First-principles data

HSE06 run on ordered SnS1.5Se0.5, isolated sheet finished: CBM effective mass = 0.34 m0
r2SCAN run on monoclinic HfGa2F8 (C2/m, no. 12) (remark: doubtful) finished: CBM effective mass = 1.07 m0
HSE06 run on rhombohedral CsOsF6 (R-3m, no. 166) finished: CBM effective mass = 5.30 m0
vdW-DF-cx run on triclinic NaSbV4O12 (P-1, no. 2), +1% biaxial strain in the (001) plane finished: CBM effective mass = 3.36 m0